monoclinic Na₂CN₂ (disodium cyanamide) [#12], (010) face, 9.9 Å thick by r²SCAN → ionization potential 4.59 eV